Calculated properties

| Compound | Space group | Case | Theory | VRH shear modulus G [GPa] | VRH-averaged elastic modulus E [GPa] | Elastic modulus C11 [GPa] | Elastic modulus C12 [GPa] | Elastic modulus C44 [GPa] | Poisson's ratio from the Hill-averaged bulk and shear moduli | experiment |
|---|---|---|---|---|---|---|---|---|---|---|
| N1 Ti1 | #225 | at the lattice parameters of TiC | MACE-MPA-0 (machine-learned potential) | 137.4 | 336.0 | 411.6 | 97.41 | 125.6 | 0.223 | unstrained N1 Ti1 (Fm-3m): shear modulus = 173 GPa (Brillouin scattering), Young's modulus = 343 GPa, Poisson's ratio = 0.25; unstrained N1 Ti1 (cubic, Fm-3m): C11 = 625 GPa, C12 = 165 GPa, C44 = 163 GPa |
| cubic PbTiO3 | Pm-3m | - | MACE-MPA-0 (machine-learned potential) | 89.14 | 228.8 | 285.6 | 121.3 | 94.11 | 0.283 | C11 = 234 GPa (cubic paraelectric, 783 K), C44 = 62 GPa (cubic paraelectric, 783 K); PbTiO3 (P4mm): Young's modulus = 81 GPa (298 K); PbTiO3 (tetragonal perovskite, P4mm): Poisson's ratio = 0.2 |